{"compound": "gas-phase dissociation InH3(NCMe) → InH2(NCMe) + H", "system": "NCMe: acetonitrile", "method": "ωB97M-V//ωB97X-D3(BJ)", "remark": "not checked against measurements", "BDE(0 K) [eV]": 3.17}
{"compound": "gas-phase dissociation Pt(CO)2(SMe2) → Pt(CO)(SMe2) + CO", "method": "ωB97M-V//ωB97X-D3(BJ)", "remark": "not checked against measurements", "BDE(0 K) [eV]": 0.83}
{"compound": "the gas-phase dissociation SbBr2 → SbBr + Br", "method": "PBE0-D3(BJ)//ωB97X-D3(BJ)", "remark": "not checked against measurements", "BDE(0 K) [eV]": 2.72}
{"compound": "gas-phase dissociation AlCl2(OMe) → AlCl(OMe) + Cl", "method": "ωB97M-V//ωB97X-D3(BJ)", "remark": "not checked against measurements", "BDE(0 K) [eV]": 5.11}
{"compound": "gas-phase dissociation HfCp2(NH2) → HfCp2 + NH2", "method": "ωB97M-V//ωB97X-D3(BJ)", "remark": "not checked against measurements; a ground state's spin is unsure", "BDE(0 K) [eV]": 4.63}
{"compound": "gas-phase dissociation BMe2I → BMeI + CH3", "method": "B2GP-PLYP-D3(BJ)//ωB97X-D3(BJ)", "remark": "not checked against measurements", "BDE(0 K) [eV]": 4.35}
{"compound": "dissociation of MoCl3Br2 into MoCl2Br2 and Cl in the gas phase", "method": "r2SCAN-D4//ωB97X-D3(BJ)", "remark": "not checked against measurements", "BDE(0 K) [eV]": 2.05}
{"compound": "dissociation of NI2 into NI and I in the gas phase", "method": "ωB97M-V//ωB97X-D3(BJ)", "remark": "not checked against measurements", "BDE(0 K) [eV]": 1.18}
{"compound": "the gas-phase dissociation TiClBr → TiBr + Cl", "method": "PBE0-D3(BJ)//ωB97X-D3(BJ)", "remark": "not checked against measurements", "BDE(0 K) [eV]": 4.93}
{"compound": "gas-phase dissociation AsH2(SMe) → AsH(SMe) + H", "method": "r2SCAN-D4//ωB97X-D3(BJ)", "remark": "not checked against measurements", "BDE(0 K) [eV]": 2.73}
{"compound": "reaction In(OAc)3(g) → In(OAc)2(g) + OAc(g)", "method": "PBE0-D3(BJ)//ωB97X-D3(BJ)", "remark": "not checked against measurements", "BDE(0 K) [eV]": 3.89}
{"compound": "gas-phase dissociation AlMe3(OMe2) → AlMe3 + Me2O", "method": "PBE0-D3(BJ)//ωB97X-D3(BJ)", "remark": "not checked against measurements", "BDE(0 K) [eV]": 0.79}